Simulation summary

crystal	case	functional	mean in-plane stress at the peak normal stress, tension positive [GPa]	shear stress acting on the interface plane at the normal-stress maximum [GPa]
Σ9 (221)[1-10] symmetric tilt grain boundary in fcc Cu	elongated perpendicular to the interface at 0 K, in-plane lattice constrained, 80-site bicrystal, least width 5.1 Å, interfaces separated by 12 Å, 450 eV cutoff	r2SCAN	8.6	0.0